Calculated properties

| compound | space group | case | functional | remark | E_form (E_F at midgap) [eV] |
|---|---|---|---|---|---|
| ordered MgTe0.5Se0.5 | #156 | Al at the Mg position (Al_Mg), site 1b at 1/3 2/3 0.46, in the growth that favours it most | r²SCAN+rVV10 with HSE06 band edges | - | -0.23 |
| alpha-SrSiO3 | #15 | Cl at the O position (Cl_O), site 8f at 0.22 0.41 0.38, in the growth that favours it most | r²SCAN with HSE06 band edges | - | 1.51 |
| half-Heusler HfCoSb | - | N at the Sb position (N_Sb), in the growth that favours it most | r²SCAN with HSE06 band edges | further charges may be stable | 6.14 |
| Sr6SnO8 | Fm-3m | Sr on Sn's site, in the growth that favours it most | r²SCAN with HSE06 band edges | further charges may be stable | 1.73 |
| β-ThCl4 | - | La at the Th position (La_Th), in the growth that favours it most | r²SCAN+rVV10 with HSE06 band edges | further charges may be stable | 0.16 |
| CdInSbTe | #160 | interstitial H (H_i), in the growth that favours it most | r²SCAN+rVV10 with HSE06 band edges | - | 1.46 |
| ordered inverse spinel Zn2TiO4 | - | O interstitial (O_i), in the growth that favours it most | r²SCAN with HSE06 band edges | - | 2.86 |
| stibnite Sb2S3 | - | Cl at the S position (Cl_S), site 4c at 0.38 0.25 0.56, in the growth that favours it most | r²SCAN+rVV10 with HSE06 band edges | - | 0.09 |